First-principles data

Crystal	System	Functional	Remark	Result
SiClCH3 adsorbed on Ni/Si-terminated NiSi(111)	-	rev-vdW-DF2	this method missed its lab check	formation energy referenced to gas-phase CH4, SiH4, HCl and H2 -1.59 eV
Rh adatom on Si-precovered Rh(211) (23.4 Si/nm²)	lateral cell area: 1.07 nm²	rev-vdW-DF2	this method missed its lab check on clean surfaces; the surface itself rearranges; the layer rearranges into a lower form than its reference; an adsorbed state may be short-lived; the layer has a lower arrangement that the search missed	ΔE_form vs. Rh(s) -1.36 eV; change in E_ads with respect to the pristine surface (positive = less strongly bound) -1.76 eV